Computed values

[r2SCAN's bands with HSE06's correction to the gap (without spin-orbit coupling)] chalcopyrite CdSiAs₂, temperature: 300, doping: 18: calculated energy gap Eg of the underlying band structure (overlap taken as negative) = 1.43 eV